Computed values

* β-phase Si<sub>3</sub>N<sub>4</sub> (0001) surface with areal densities of 6.0 NH<sub>2</sub>/nm² and 6.0 NH/nm², band of the rock of NH2 bonded to Hf and Si (mixed with the twist of NH2 bonded to Hf and Si; one mode per cell) at the reacting site after the step N-H* + HfI4 → N-HfI3* + HI, cell area 1.5 nm²: r2SCAN+rVV10 (remark: such values missed their lab check in r2SCAN+rVV10; the product may have lower forms; less sure, as it couples to atoms that were held) harmonic wavenumber 702 cm-1
* W(110) with no preadsorbed species, band of the skeletal bend at C bonded to three C and Ru (the 2nd highest in wavenumber of 3 such; 2 modes per cell) at the reacting site after the step Ru(dmbd)(CO)3 → Ru(dmbd)(CO)2* + CO* (dmbd = 2,3-dimethylbutadiene), cell area 1.1 nm²: PBEsol (remark: such values missed their lab check in r2SCAN+rVV10; the product may have lower forms) harmonic wavenumber (intensity-weighted mean) 482 cm-1